| formula | case | method | remark | total ionization cross section at an incident electron energy of 100 eV [Å²] | total ionization cross section at an incident electron energy of 200 eV [Å²] | total ionization cross section at an incident electron energy of 500 eV [Å²] | total ionization cross section at an incident electron energy of 1000 eV [Å²] |
|---|---|---|---|---|---|---|---|
| gaseous Si2HCl5 | name: pentachlorodisilane | binary-encounter-Bethe (BEB) theory on G0W0 levels//ωB97X-D3(BJ) | not checked against measurements | 21.5 | 16.4 | 9.27 | 5.53 |